Computed values

Task: estimate the HSE06 on r²SCAN geometries result for an O atom (bonded to 4 In; 3.31 Å from the defect) at interstitial H (charge -1; as H on metal; nearest metals Zn at 1.6 Å, In at 2.3 Å, In at 2.5 Å, Zn at 2.8 Å and In at 3.1 Å) in a-InZnO (In:Zn = 1:2) (remark: such values missed their lab check; a learned potential made the glass; the structure isn't a minimum in HSE06; usually not the lowest form at this charge; includes a lasting rearrangement of the glass).
Answer: ¹⁷O C_Q 4.19 MHz